DFT results

Task: estimate the PBEsol on r²SCAN geometries result for Li on Mo's site in amorphous MoN (mean over sites) (remark: not checked against measurements; a learned potential made the glass; only 1 site gave a value; sites were chosen for an easy hop of the host's atom).
Answer: binding energy to a neighbouring Mo vacancy (positive if they attract) 0.06 eV

Task: estimate the PBEsol on r²SCAN geometries result for substitutional Sb on the Mo site in amorphous MoN (averaged over sites) (remark: not checked against measurements; a learned potential made the glass; some hops differ from the host atom's; only 1 site gave a value; sites were chosen for an easy hop of the host's atom).
Answer: binding energy to a neighbouring Mo vacancy (positive if they attract) 1.41 eV and activation energy of the vacancy hop relative to Mo's own (barrier difference less binding) -2.05 eV